Simulation summary

[OFR2] Li1 Mo1 O1 P1 in Pmma, -1.2% biaxial strain in the (100) plane: density of states within about 0.2 eV of the Fermi level = 0.615 states/eV per atom, energy relative to the unstrained cell = 1.662 meV/atom, mean in-plane stress, positive in tension = -2.003 GPa
[LDA] Al1 Nb8 in I4/mmm: density of states within about 0.2 eV of the Fermi level = 1.072 states/eV per atom
[r2SCAN] Fe4 Rh1 Ti5 in P4/mmm (remark: doubtful): density of states within about 0.2 eV of the Fermi level = 0.570 states/eV per atom, spin polarisation near the Fermi level = 4.73 %, shear modulus (Hill average) = 70.25 GPa, Young's modulus (Hill average) = 152.9 GPa, elastic constant C11 = 182.9 GPa, elastic constant C12 = 2.50 GPa
[optB86b-vdW] La2 Mg1 in I4/mmm: density of states within about 0.2 eV of the Fermi level = 1.232 states/eV per atom, mean Fermi velocity = 3.309 10⁵ m/s
[HSE06] Al1 Ca2 Zn7 in P-4m2: density of states within about 0.2 eV of the Fermi level = 0.399 states/eV per atom
[vdW-DF-cx] Ag1 Ir2 Li1 O6 in R3, -1% uniaxial strain along [11-20]: density of states within about 0.2 eV of the Fermi level = 0.621 states/eV per atom
[AM05] tantalum monocarbide (TaC) in Cmcm: density of states within about 0.2 eV of the Fermi level = 0.273 states/eV per atom, mean Fermi velocity = 7.062 10⁵ m/s
[PBEsol] VPd2 in Immm, -2% biaxial strain in the (010) plane: density of states within about 0.2 eV of the Fermi level = 0.773 states/eV per atom, mean Fermi velocity = 4.343 10⁵ m/s, energy relative to the unstrained cell = 8.045 meV/atom, mean in-plane stress, positive in tension = -5.125 GPa